crystal & theory & polarization anisotropy of the absorption onset [eV] & high-frequency dielectric constant ε∞ in the independent-particle approximation & optical absorption coefficient α at 589 nm [per μm] & photovoltaic efficiency limit for an absorber thickness of 100 nm [%] \\
\hline
wolframite-type MnMoO4 & r2SCAN+U with independent particles and r2SCAN+U's gap & 0.15 & 6.94 & 8.59 & 18.7 \\